First-principles data

germanium monophosphide, 2D sheet by r2SCAN -> lattice constant a 3.632 Å, out-of-plane distance between the outermost atoms 4.529 Å